{"compound": "AlBN2", "space_group": "P-62m", "system": "under an applied pressure of 1 GPa", "method": "HSE06@PBE", "computed band gap Eg [eV]": 3.64}
{"compound": "Na2GeO3", "space_group": "Cmc21", "system": "constrained to the Na2SiO3 lattice", "method": "DFT-PBEsol", "computed band gap Eg [eV]": 3.27}
{"compound": "SnSe", "system": "2D form", "method": "HSE06@PBE", "computed band gap Eg [eV]": 1.18}
{"compound": "InGa2P3", "space_group": "Imm2", "method": "PBEsol+D3(BJ)", "computed band gap Eg [eV]": 1.43}